Simulation summary

Within SevenNet-l3i5 (machine-learned potential), ZrMoCo6 (space group Pmm2) is found to have an atomic volume of 13 Å³/atom.